r²SCAN gives orthorhombic NbRhO4 (Cmmm) a rhodium 4d occupation number per atom of 7.2, a centroid of the occupied Rh 4d PDOS (E_F = 0) of -2.81 eV, a niobium 4d occupation number per atom of 2.5, a centroid of the occupied Nb 4d PDOS (E_F = 0) of -5.76 eV, an oxygen 2p occupation number per atom of 4.8 and a centroid of the occupied O 2p PDOS (E_F = 0) of -4.83 eV.
r²SCAN gives Sc3Co8Ga (R3m) a gallium 4p occupation number per atom of 2.7 and a centroid of the occupied Ga 4p PDOS (E_F = 0) of -3.54 eV.
r2SCAN+U predicts that tetragonal WHfScO6 (P42nm) has an oxygen 2p occupation number per atom of 4.9 and an oxygen 2p band centre (filled states only, valence band top at zero) of -3.90 eV.
r²SCAN gives trigonal Mg2SrN2 (P-3m1) a nitrogen 2p occupation number per atom of 5.0 and a nitrogen 2p band centre (filled states only, valence band top at zero) of -1.25 eV.
r²SCAN predicts that orthorhombic Th2O9P2 (Cmce) has an oxygen 2p occupation number per atom of 4.8 and an oxygen 2p band centre (filled states only, valence band top at zero) of -2.31 eV.
r²SCAN predicts that tetragonal CuIrScSi2 (I-4m2) has a scandium 3d occupation number per atom of 1.9, a centroid of the occupied Sc 3d PDOS (E_F = 0) of -2.19 eV, an iridium 5d occupation number per atom of 8.2, a centroid of the occupied Ir 5d PDOS (E_F = 0) of -3.58 eV, a copper 3d occupation number per atom of 9.7 and a centroid of the occupied Cu 3d PDOS (E_F = 0) of -3.93 eV.
r2SCAN+rVV10 gives NaBiSe2 (R-3m) a bismuth 6s occupation number per atom of 2.0, a bismuth 6s band centre (filled states only, valence band top at zero) of -9.84 eV, a bismuth 6p occupation number per atom of 2.3, a selenium 4p occupation number per atom of 4.8 and a selenium 4p band centre (filled states only, valence band top at zero) of -1.77 eV.
r²SCAN predicts that hexagonal CsV3O12Se2 (P63) has an oxygen 2p occupation number per atom of 4.8 and an oxygen 2p band centre (filled states only, valence band top at zero) of -2.55 eV.
r²SCAN gives monoclinic La4CO2S (P2/m) an oxygen 2p occupation number per atom of 4.8, a centroid of the occupied O 2p PDOS (E_F = 0) of -4.54 eV, a sulfur 3p occupation number per atom of 4.4 and a centroid of the occupied S 3p PDOS (E_F = 0) of -4.52 eV.
r2SCAN+rVV10 gives monoclinic Au2Cs4HBr (P2/m) a bromine 4p occupation number per atom of 5.8 and a bromine 4p band centre (filled states only, valence band top at zero) of -2.45 eV.
r2SCAN+U gives tetragonal VFr3OF5 (I4mm) a vanadium 3d occupation number per atom of 2.9, a vanadium 3d band centre (filled states only, valence band top at zero) of -3.27 eV, an oxygen 2p occupation number per atom of 4.8, an oxygen 2p band centre (filled states only, valence band top at zero) of -2.94 eV, a fluorine 2p occupation number per atom of 5.7 and a fluorine 2p band centre (filled states only, valence band top at zero) of -3.98 eV.
r²SCAN predicts that orthorhombic Al3Ga4La2 (Cmce) has a lanthanum 5d occupation number per atom of 2.3, a centroid of the occupied La 5d PDOS (E_F = 0) of -2.27 eV, a lanthanum 4f occupation number per atom of 0.2, a centroid of the occupied La 4f PDOS (E_F = 0) of -1.48 eV, a gallium 4s occupation number per atom of 1.1 and a centroid of the occupied Ga 4s PDOS (E_F = 0) of -6.11 eV.
r²SCAN predicts that orthorhombic Sn4CuCs3 (Pmmn) has a cesium 5p occupation number per atom of 6.0, a cesium 5p band centre (filled states only, valence band top at zero) of -9.61 eV, a copper 3d occupation number per atom of 9.8, a copper 3d band centre (filled states only, valence band top at zero) of -2.19 eV, a tin 5s occupation number per atom of 1.6 and a tin 5s band centre (filled states only, valence band top at zero) of -6.07 eV.
r2SCAN+U+rVV10 predicts that orthorhombic VRbBr5 (Imm2) has a rubidium 4p occupation number per atom of 6.0, a rubidium 4p band centre (filled states only, valence band top at zero) of -9.88 eV, a vanadium 3d occupation number per atom of 3.5, a vanadium 3d band centre (filled states only, valence band top at zero) of -2.42 eV, a bromine 4p occupation number per atom of 5.4 and a bromine 4p band centre (filled states only, valence band top at zero) of -1.85 eV.
r²SCAN gives BaGa2O4 (Cmc21) a barium 5p occupation number per atom of 5.9, a barium 5p band centre (filled states only, valence band top at zero) of -10.02 eV, a gallium 4s occupation number per atom of 0.5, a gallium 4s band centre (filled states only, valence band top at zero) of -5.00 eV, a gallium 4p occupation number per atom of 0.8 and a gallium 4p band centre (filled states only, valence band top at zero) of -2.88 eV.
r²SCAN gives La4In5 (P63/mcm) an indium 5p occupation number per atom of 1.8 and a centroid of the occupied In 5p PDOS (E_F = 0) of -1.56 eV.
r²SCAN gives hexagonal Al6Pt4La (P-6m2) a lanthanum 5d occupation number per atom of 2.2, a centroid of the occupied La 5d PDOS (E_F = 0) of -2.81 eV, a lanthanum 4f occupation number per atom of 0.2, a centroid of the occupied La 4f PDOS (E_F = 0) of -2.09 eV, a platinum 5d occupation number per atom of 9.0 and a centroid of the occupied Pt 5d PDOS (E_F = 0) of -4.13 eV.
r2SCAN+U+rVV10 predicts that FeSeCl7 (P1) has an iron 3d occupation number per atom of 5.8, an iron 3d band centre (filled states only, valence band top at zero) of -5.06 eV, a selenium 4p occupation number per atom of 2.9, a chlorine 3p occupation number per atom of 5.3 and a chlorine 3p band centre (filled states only, valence band top at zero) of -1.62 eV.
r2SCAN+rVV10 predicts that rhombohedral Sn3Y8Te4S (R-3m) has a tellurium 5s occupation number per atom of 1.6, a centroid of the occupied Te 5s PDOS (E_F = 0) of -12.50 eV, a tellurium 5p occupation number per atom of 4.6, a centroid of the occupied Te 5p PDOS (E_F = 0) of -4.15 eV, a sulfur 3p occupation number per atom of 4.8 and a centroid of the occupied S 3p PDOS (E_F = 0) of -4.98 eV.
r²SCAN predicts that monoclinic GaAu8K4 (C2/m) has a gallium 4p occupation number per atom of 2.6 and a centroid of the occupied Ga 4p PDOS (E_F = 0) of -2.65 eV.
r2SCAN+rVV10 predicts that monoclinic NpCe2K3Se6 (C2/m) has a neptunium 5f occupation number per atom of 4.2, a neptunium 5f band centre (filled states only, valence band top at zero) of -0.78 eV, a selenium 4p occupation number per atom of 4.8 and a selenium 4p band centre (filled states only, valence band top at zero) of -2.76 eV.
r²SCAN predicts that orthorhombic InZn2Ba2 (Immm) has an indium 5p occupation number per atom of 3.7 and a centroid of the occupied In 5p PDOS (E_F = 0) of -1.85 eV.
r2SCAN+rVV10 predicts that triclinic C13H18N2O3Sn (P-1) has a nitrogen 2p occupation number per atom of 3.3, a nitrogen 2p band centre (filled states only, valence band top at zero) of -4.59 eV, a hydrogen 1s occupation number per atom of 0.7, a hydrogen 1s band centre (filled states only, valence band top at zero) of -5.79 eV, a tin 5s occupation number per atom of 1.1 and a tin 5s band centre (filled states only, valence band top at zero) of -6.82 eV.
r2SCAN+rVV10 predicts that orthorhombic antiperovskite Ba3GeO has an oxygen 2p occupation number per atom of 5.3 and an oxygen 2p band centre (filled states only, valence band top at zero) of -3.52 eV.